When a (110)-oriented surface of orthorhombic TaMoCo2 (Pmmm, orthorhombic) (slab thickness = 6.5 Å) is calculated with DFT (r2SCAN), the electronic density of states near the Fermi level (within about 0.2 eV) is 1.171 states/eV per atom. When a (0001)-oriented surface of C40 TaSi2 (P6222, hexagonal) (slab thickness = 4.4 Å) is calculated with DFT (PBE), the electronic density of states near the Fermi level (within about 0.2 eV) is 0.576 states/eV per atom. When a (100) film of WGeSi (about 8 Å thick, with Sn for the outermost Ge) is calculated with DFT (LDA), the electronic density of states near the Fermi level (within about 0.2 eV) is 0.554 states/eV per atom. When a (111)-oriented surface of bcc Ta (slab thickness = 4.7 Å) is calculated with DFT (PBEsol), the electronic density of states near the Fermi level (within about 0.2 eV) is 0.977 states/eV per atom. We ran LDA+SOC on a (0001)-oriented surface of hexagonal Mg3Au (P63/mmc, hexagonal) (slab thickness = 12.9 Å) and found that its electronic density of states near the Fermi level (within about 0.2 eV) is 0.352 states/eV per atom. We ran DFT (PBE) on a (001)-oriented surface of tetragonal PdSi (P4/nmm, tetragonal) (slab thickness = 20.1 Å) (remark: doubtful) and found that its electronic density of states near the Fermi level (within about 0.2 eV) is 0.274 states/eV per atom. We ran DFT (PBE) on a (100)-oriented surface of orthorhombic TiNiSi2 (Pmn21, orthorhombic) (slab thickness = 3.8 Å) and found that its electronic density of states near the Fermi level (within about 0.2 eV) is 0.635 states/eV per atom. We ran DFT (r2SCAN) on a (110)-oriented surface of monoclinic Ru2Pt (C2/m, monoclinic) (slab thickness = 5.2 Å) and found that its electronic density of states near the Fermi level (within about 0.2 eV) is 1.277 states/eV per atom.